| crystal | functional | remark | result |
|---|---|---|---|
| AgCl(100) on top of SrMg2Sb2(0001) | r2SCAN+rVV10 with HSE06 band edges | - | valence band discontinuity ΔE_v (positive if higher in the film) -1.44 eV; conduction band discontinuity ΔE_c (positive if higher in the film) -0.379 eV |
| AlInP2(001) [zincblende (100)] on top of La4Ti3O12(10-14) | r2SCAN+rVV10 with HSE06 band edges | - | valence band discontinuity ΔE_v (positive if higher in the film) 2.60 eV; conduction band discontinuity ΔE_c (positive if higher in the film) 0.296 eV |
| Cu2CdSnTe4(001) on top of tetragonal GeO2(100) | r2SCAN+rVV10 with HSE06 band edges | - | valence band discontinuity ΔE_v (positive if higher in the film) 3.82 eV; conduction band discontinuity ΔE_c (positive if higher in the film) 0.579 eV |
| P42/mnm NiF2(101) on Cmc21 Mg2PN3(100) | r2SCAN+rVV10 with HSE06 band edges | - | valence band discontinuity ΔE_v (positive if higher in the film) -1.67 eV; conduction band discontinuity ΔE_c (positive if higher in the film) -0.835 eV |
| RbHoS2(10-14) on top of GaAs(110), coincidence cell 3 | r2SCAN+rVV10 with HSE06 band edges | 4f levels left out | valence band discontinuity ΔE_v (positive if higher in the film) -1.30 eV; conduction band discontinuity ΔE_c (positive if higher in the film) 0.549 eV |
| Aea2 Si2CN4(100) on I-42d CuInTe2(110) | r2SCAN+rVV10 with HSE06 band edges | - | valence band discontinuity ΔE_v (positive if higher in the film) -2.19 eV; conduction band discontinuity ΔE_c (positive if higher in the film) 2.74 eV |
| CaCrO4(101) on top of LaYO3(100), coincidence cell 2 | r2SCAN+rVV10 with HSE06 band edges | - | valence band discontinuity ΔE_v (positive if higher in the film) -1.93 eV; conduction band discontinuity ΔE_c (positive if higher in the film) -4.73 eV |
| F-43m AlAs(111)A on P-3m1 CaZn2As2(0001) | r2SCAN+rVV10 with HSE06 band edges | - | valence band discontinuity ΔE_v (positive if higher in the film) -0.251 eV; conduction band discontinuity ΔE_c (positive if higher in the film) 0.516 eV |
| P4/nbm BaAl2Te4(100) on I-42d CuGaSe2(103) | r2SCAN+rVV10 with HSE06 band edges | - | valence band discontinuity ΔE_v (positive if higher in the film) -0.542 eV; conduction band discontinuity ΔE_c (positive if higher in the film) 0.106 eV |
| MgS(100) on top of YScO3(100) | r2SCAN+rVV10 with HSE06 band edges | - | valence band discontinuity ΔE_v (positive if higher in the film) 1.64 eV; conduction band discontinuity ΔE_c (positive if higher in the film) -0.825 eV |
| MgTe(10-10) on top of Rb2SnCl6(100) | r2SCAN+rVV10 with HSE06 band edges | - | valence band discontinuity ΔE_v (positive if higher in the film) 2.32 eV; conduction band discontinuity ΔE_c (positive if higher in the film) 1.66 eV |
| CsO(011) on top of LaYO3(110) | r2SCAN+rVV10 with HSE06 band edges | - | valence band discontinuity ΔE_v (positive if higher in the film) 1.77 eV; conduction band discontinuity ΔE_c (positive if higher in the film) -1.36 eV |
| Ibam Na3AgO2(110) on Pm-3m BaZrO3(100) | r2SCAN+rVV10 with HSE06 band edges | - | valence band discontinuity ΔE_v (positive if higher in the film) 1.47 eV; conduction band discontinuity ΔE_c (positive if higher in the film) -0.914 eV |
| MnF2(100) on top of monoclinic BiVO4(11-1), coincidence cell 2 | r2SCAN+rVV10 with HSE06 band edges | - | valence band discontinuity ΔE_v (positive if higher in the film) 0.757 eV; conduction band discontinuity ΔE_c (positive if higher in the film) 2.44 eV |
| I-42d AgInTe2(110) on P-4m2 InGaSb2(100) [zincblende (110)] | r2SCAN+rVV10 with HSE06 band edges | - | valence band discontinuity ΔE_v (positive if higher in the film) -0.547 eV; conduction band discontinuity ΔE_c (positive if higher in the film) 0.137 eV |
| Na2S(110) on top of Si(110), coincidence cell 3 | r2SCAN+rVV10 with HSE06 band edges | - | valence band discontinuity ΔE_v (positive if higher in the film) -2.06 eV; conduction band discontinuity ΔE_c (positive if higher in the film) 0.414 eV |
| ZnSnSb2(110) on top of ScPdSb(110) | r2SCAN+rVV10 with HSE06 band edges | - | valence band discontinuity ΔE_v (positive if higher in the film) -0.432 eV; conduction band discontinuity ΔE_c (positive if higher in the film) -0.470 eV |
| P-421m BaSe3(001) on Fm-3m MgS(100) | r2SCAN+rVV10 with HSE06 band edges | - | valence band discontinuity ΔE_v (positive if higher in the film) -0.706 eV; conduction band discontinuity ΔE_c (positive if higher in the film) -2.68 eV |
| hexagonal MoS2(0001) on top of ZnTe(110), coincidence cell 3 | r2SCAN+rVV10 with HSE06 band edges | - | valence band discontinuity ΔE_v (positive if higher in the film) -0.218 eV; conduction band discontinuity ΔE_c (positive if higher in the film) -0.805 eV |
| Te(10-10) on top of cubic CdSe(110) | r2SCAN+rVV10 with HSE06 band edges | - | valence band discontinuity ΔE_v (positive if higher in the film) 0.826 eV; conduction band discontinuity ΔE_c (positive if higher in the film) -0.153 eV |
| Pnma LaYO3(110) on Pmc21 AlInN2(100) [wurtzite (11-20)] | r2SCAN+rVV10 with HSE06 band edges | - | valence band discontinuity ΔE_v (positive if higher in the film) -1.15 eV; conduction band discontinuity ΔE_c (positive if higher in the film) 2.69 eV |
| GaAs(100) on top of SiO2(001) (I-42d) | r2SCAN+rVV10 with HSE06 band edges | - | valence band discontinuity ΔE_v (positive if higher in the film) 3.93 eV; conduction band discontinuity ΔE_c (positive if higher in the film) -2.59 eV |
| I-42d CuBS2(101) on P3221 SiO2(10-10) | r2SCAN+rVV10 with HSE06 band edges | - | valence band discontinuity ΔE_v (positive if higher in the film) 3.70 eV |
| P63/mmc InSe(0001) on R-3m RbLaO2(10-11) | r2SCAN+rVV10 with HSE06 band edges | - | valence band discontinuity ΔE_v (positive if higher in the film) -0.380 eV; conduction band discontinuity ΔE_c (positive if higher in the film) -4.00 eV |
| Pnma GdAlO3(100) on Cc Cu2GeS3(010) | r2SCAN+rVV10 with HSE06 band edges | 4f levels left out | valence band discontinuity ΔE_v (positive if higher in the film) -3.55 eV; conduction band discontinuity ΔE_c (positive if higher in the film) 2.05 eV |
| Ba4As2O(001) on top of CdGeAs2(100) | r2SCAN+rVV10 with HSE06 band edges | - | valence band discontinuity ΔE_v (positive if higher in the film) -0.0493 eV; conduction band discontinuity ΔE_c (positive if higher in the film) 0.629 eV |
| InP(110) on top of RuIn3(101) | r2SCAN+rVV10 with HSE06 band edges | - | valence band discontinuity ΔE_v (positive if higher in the film) -0.351 eV; conduction band discontinuity ΔE_c (positive if higher in the film) 0.472 eV |
| Si(100) on top of SrP(10-10) | r2SCAN+rVV10 with HSE06 band edges | - | valence band discontinuity ΔE_v (positive if higher in the film) -0.217 eV; conduction band discontinuity ΔE_c (positive if higher in the film) -0.237 eV |
| CaS(100) on top of La2Si2O7(001) | r2SCAN+rVV10 with HSE06 band edges | - | valence band discontinuity ΔE_v (positive if higher in the film) 2.04 eV; conduction band discontinuity ΔE_c (positive if higher in the film) -1.52 eV |
| F-43m AlAs(110) on P-3m1 HfS2(0001) | r2SCAN+rVV10 with HSE06 band edges | - | valence band discontinuity ΔE_v (positive if higher in the film) 0.928 eV; conduction band discontinuity ΔE_c (positive if higher in the film) 1.06 eV |
| SnS2(0001) on top of Ba3P14(10-1) | r2SCAN+rVV10 with HSE06 band edges | - | valence band discontinuity ΔE_v (positive if higher in the film) -1.02 eV; conduction band discontinuity ΔE_c (positive if higher in the film) -1.17 eV |
| CuRhO2(10-14) on top of Mg2Ge(110) | r2SCAN+rVV10 with HSE06 band edges | - | valence band discontinuity ΔE_v (positive if higher in the film) -0.964 eV; conduction band discontinuity ΔE_c (positive if higher in the film) 0.905 eV |